Computed values

r²SCAN predicts that PbCu2(SeO3)2Br2 [Cmcm] (remark: has imaginary modes; without LO-TO splitting) has a highest-frequency Γ mode without LO–TO splitting of 801 cm^-1. r2SCAN+rVV10 predicts that La4N2Te3 [C2/m] (remark: without LO-TO splitting) has a highest-frequency Γ mode without LO–TO splitting of 552 cm^-1. r²SCAN predicts that LaYCu2O2Se2 [P4mm] (remark: without LO-TO splitting) has a highest-frequency Γ mode without LO–TO splitting of 480 cm^-1. PBEsol+U gives V2WO6 [P42/mnm] (remark: without LO-TO splitting) a highest-frequency Γ mode without LO–TO splitting of 830 cm^-1.